DFT results

With PBE, we obtain for rhombohedral ordered Ga₀.₅Al₁.₅O₃ [No. 146] a ΔEf of -2.71 eV/atom. Calculations on triclinic ordered Hf₀.₅Zr₀.₅Cl₄ [No. 2] (biaxially strained by -3.6% in the (100) plane, cell otherwise fixed) with r2SCAN yield a calculated energy band gap of 3.86 eV.